Calculated properties

We ran RPBE on F diffusion in fcc Ir along the Σ3 (112) symmetric tilt grain boundary with tilt axis [1-10] (remark: the same calculation in r2SCAN missed its lab check) and found that its relative energy of substitutional F, referenced to the most stable F state there is 0.00 eV, its excess energy of the F_Ir–V_Ir defect complex over the most favorable F state there is 0.97 eV and its interstitial fluorine energy relative to the most stable fluorine state there is 1.21 eV.
When F diffusion in bulk hcp Ru is calculated with RPBE (remark: the same calculation in r2SCAN missed its lab check), the relative energy of substitutional F, referenced to the most stable F state there is 0.00 eV and the interstitial fluorine energy relative to the most stable fluorine state there is 1.50 eV.